Simulation summary

When interstitial H in zinc-blende InAs [F-43m] is calculated with DD-RSH-CAM, the distance from the H atom to its nearest neighbour, As (charge +1) is 1.50 Å.